Crystal & Symmetry & Functional & Result \\
\hline
SnAg$_{3}$ & Pmm2 & DFT (r2SCAN) & plasma frequency 7.32 eV; rms Fermi velocity 11.3 ×10⁵ m/s; resistivity times mean free path 11.0 ×10⁻¹⁶ Ω m²; lowest plasma frequency 6.98 eV; highest plasma frequency 7.72 eV; resistivity times mean free path along best axis 9.86 ×10⁻¹⁶ Ω m² \\
PtAgSbS$_{3}$ & P2$_{1}$2$_{1}$2$_{1}$ & r2SCAN + SOC & valence spin splitting 41 meV; conduction spin splitting 6 meV \\
GdZnInSe3 & Cmcm & r2SCAN+rVV10 & energy above hull 73 meV/atom; cohesive energy 4.00 eV/atom; density 5.99 g/cm³ \\
Ga$_{2}$CaSiN$_{4}$ & I$\bar{4}$2m & r2SCAN shifted to the HSE06 gap & refractive index at long wavelengths 2.22; electronic permittivity 4.92; refractive index at 589 nm 2.29; birefringence at long wavelengths 0.045; birefringence at 589 nm 0.039; Abbe number 25 \\
GaZn$_{5}$Sc$_{6}$ & Cmmm & DFT (r2SCAN) & net magnetic moment 0.00 μB/atom \\
ZnMoO4 & P-1 & DFT (r2SCAN) & bulk modulus 73 GPa \\
Rh$_{3}$Ta$_{2}$Ti & Cmmm & DFT (r2SCAN) & net magnetic moment 0.03 μB/atom \\
PdSrF$_{4}$ & Fddd & hybrid DFT (HSE06) & calculated band gap 3.34 eV \\